First-principles data

tetragonal Ca4In2N in I41/amd by r2SCAN => average volume per atom 24.9 A^3/atom
Mg8Hg3CdS12 in P1 by r²SCANh => magnetic moment 0.00 μB per atom
CaAl5 in P6/mmm, (11-22) surface by r²SCAN+rVV10 => surface energy per unit area 0.99 J/m2
Ag2BeSnS4 in I-42m by r²SCAN+rVV10 => G 21 GPa, Young's modulus 57 GPa
orthorhombic Hf2ZrIrN in Cmcm by r²SCAN+rVV10 => ΔH_f -1.32 eV per atom
thiourea (CH4N2S) in Pnma by r²SCAN+rVV10 => magnetic moment 0.00 μB per atom
rhombohedral Rh2AuSn4 in R-3m by r2SCAN => ΔH_f -0.36 eV per atom
monoclinic Na2ZnGeO4 in Pc by HSE06 => calculated direct band gap 4.62 eV, calculated energy gap including spin-orbit interaction 4.56 eV
orthorhombic ZnAlON in Pmc21, (010) slab by r²SCAN+D3 (remark: about 0.5 eV less on a face of like energy) => ionization potential (semilocal DFT) 6.18 eV, semilocal EA 3.65 eV
α-MnMoO4-type CrVO4, (001) slab, on: anion by r²SCAN+U => H adsorption energy at an anion site -0.46 eV
orthorhombic HgZn3Te4 in Pmn21 by r²SCAN+rVV10 for the defects, against the other code's G0W0 band edges => p-type pinning level above the G0W0 valence band edge -0.08 eV, n-type Fermi-level limit below the G₀W₀ conduction band edge 0.13 eV
orthorhombic Ta2Pt3Se8 in Pbam, neutral vacant Se site (VSe), under selenium-rich conditions by r²SCAN+rVV10 => E_f 2.42 eV
rhombohedral Ge2TeS in R3m, (10-14) slab by r²SCAN+rVV10 => surface energy per unit area 0.30 J/m2
triclinic Ca4ZrTi3Si4O20 in P-1 by HSE06 => calculated E_gap 4.85 eV
hexagonal Ba4Nb2O9 in P-62m by HSE06 => calculated E_gap 4.92 eV
LuInO3 in Ibca by HSE06 => magnetic moment 0.00 μB per atom